DFT results

Compound, Space group, Case, lab value, Functional, Remark, Result
HfHg3Se2Br6, P2_1/c, -, -, TPSS, doubtful: it includes the strain energy of another functional's geometry, energy of formation -0.85 eV/atom
Ga7AlTe3Se5, P3m1, -, -, DFT-LDA, doubtful: it includes the strain energy of another functional's geometry, energy of formation -0.45 eV/atom
V2WZrC4, C2/m, -, -, HSE03, -, calculated band gap 0.00 eV
Al2Ni2TaGe, I4/mmm, -, -, hybrid DFT (HSE06), -, calculated band gap 0.00 eV
VBa3N3, Cmcm, -, -, DFT (PBEsol), -, volume 21.1 Å³/atom
CoTa2Si2, P4/mbm, -, -, DFT (PBEsol), -, density of states within about 0.2 eV of the Fermi level 0.818 states/eV per atom; shear modulus (Hill average) 106.2 GPa; Young's modulus (Hill average) 275.5 GPa; elastic constant C11 366.8 GPa; elastic constant C12 143.3 GPa; elastic constant C13 184.0 GPa
GaCr3C2, P6_3/mmc, [11-20] axis strained uniaxially by +0.5%, -, HSEsol, -, density of states within about 0.4 eV of the Fermi level 0.295 states/eV per atom; spin polarisation near the Fermi level 30.20 %; largest spin moment on one atom 2.147 μB
SnLi4SiS6, P1, [100] axis strained uniaxially by +4.5%, -, DFT (PBEsol), -, "median energy of the optical transitions 6.147 eV; energy relative to the unstrained cell 5.444 meV/atom; uniaxial stress, positive in tension 2.019 GPa"
Cu5Co2Al, C2/m, -, -, PET-OMat-S (machine-learned potential), -, energy of formation 0.02 eV/atom
NbTaS4, Cm, -, -, SevenNet-0 (machine-learned potential), doubtful: it includes the strain energy of another functional's geometry, energy relative to the Pm order -0.489 meV/atom
Au2LuO4, I4_1/a, -, -, DFT (r2SCAN), -, calculated band gap 0.00 eV
PbRb2Cl4, C2/m, -, -, DFT (PBEsol), -, lattice constant a 13.21 Å; lattice constant b 4.288 Å; lattice constant c 8.759 Å; density 3.886 g/cm³; mean distance to the nearest neighbour 2.987 Å; β of the conventional cell 116.5 °
Cu3Mg5, Cmmm, -, -, DFT-LDA, doubtful: it includes the strain energy of another functional's geometry, energy of formation 0.03 eV/atom
Mn3CoFe2, P2/m, "-1.5% biaxial strain parallel to (010), zero out-of-plane strain", -, SCAN+rVV10, -, net moment 0.00 μB/atom
Mg2STe, Pmc2_1, -, -, DFT (PBEsol), -, elastic Debye temperature 229.8 K
boron subarsenide (B6As), -, -, band gap = 3.47 eV, MS2, -, calculated band gap 2.87 eV